{"compound": "SrPbHfTiO₆", "space_group": "Pmm2, No. 25", "system": "-1.2% uniaxial deformation along [100]", "method": "PBEsol", "remark": "doubtful", "mean electron mass [electron masses]": 0.86}
{"compound": "HfGeSi₂O₈", "space_group": "I4̄m2, No. 119", "method": "LDA", "mean electron mass [electron masses]": 0.36}
{"compound": "MoSSe", "space_group": "P6̄m2, No. 187", "system": "-1% uniaxial deformation along [112̄0]", "method": "GFN1-xTB (tight binding)", "mean electron mass [electron masses]": 0.81}
{"compound": "AlB₂N₃", "space_group": "Amm2, No. 38", "method": "PBE+D3(BJ)", "mean electron mass [electron masses]": 0.73}
{"compound": "monoclinic Rb₂MoO₄", "system": "+1% uniaxial deformation along [100]", "method": "PBE", "remark": "doubtful", "mean electron mass [electron masses]": 2.07}
{"compound": "MgZnO2", "space_group": "C2/m", "system": "+1.5% biaxial strain in the (001) plane", "method": "PBEsol", "mean electron mass [electron masses]": 0.25}
{"compound": "ordered Ga₀.₄Al₀.₆Sb", "space_group": "Cm, No. 8", "method": "PBE", "mean electron mass [electron masses]": 0.04}
{"compound": "AgBiO2", "space_group": "R-3m", "method": "r2SCAN", "mean electron mass [electron masses]": 0.45}